Simulation summary

formula; symmetry; functional; permittivity at 633 nm (ε1); permittivity at 633 nm (ε2)
NbFe4Ga; F-43m; r2SCAN; 2.3; 22
Zr4GaC2; Cmcm; r2SCAN; 5.3; 14
CoPdSn4; R-3m, no. 166; r2SCAN; -5.6; 24
Au2ZrGe; P4/mmm; r2SCAN; -0.13; 27